DFT results

According to mTASK, InN4Sc2Y in No. 12 has a calculated largest energy gap near the Fermi level of 1.821 eV and a calculated HOMO-LUMO energy gap ΔE_HL of 1.821 eV.